Simulation summary

r2SCAN+rVV10 gives CaBi2O6 (calcium bismuth oxide) (space group P-31m, #162) an average volume per atom of 15 A^3/atom.